When a W atom (bonded to 5 Cl, and to N of the surface) of intact adsorbed WCl5 on pristine TiN (100) facet (coverage 0.86 × 10¹⁴ cm⁻²) is calculated with PBEsol ΔSCF on r2SCAN+rVV10 geometries (remark: its lab check passed, but had no case like this; its calibration, in a metal, may not carry over; about the mean of a spin-split line; less sure for a transition metal in a compound), the core-level W 4f7/2 binding energy (from the Fermi level, calibrated to one measured line) is 32.02 eV.
We ran RPBE//r2SCAN+rVV10 on the ligand transfer O* + CCl4 → O-CCl3* + Cl*, which hands Cl to a top W atom (originally bonded to 5 O) on bare m-WO3(001) surface (A = 1.08 nm² per surface cell) (remark: not checked against measurements) and found that its adsorption energy before reaction (negative if bound) is 0.52 eV, its reaction energy (from the separated reactants to the product) is 0.89 eV and its reaction energy (from the separated reactants to the product, at the best site found) is 0.81 eV.